Computed values

Within DFT-PBEsol, In2HfZn3 (P4/mmm) (remark: without LO-TO splitting) is found to have a highest phonon wavenumber at q = 0 (without LO–TO splitting) of 141 cm-1.
Within PET-OMAD-S (machine-learned potential), In2Ga3P5 (R3m) (remark: without LO-TO splitting) is found to have a highest phonon wavenumber at q = 0 (without LO–TO splitting) of 365 cm-1.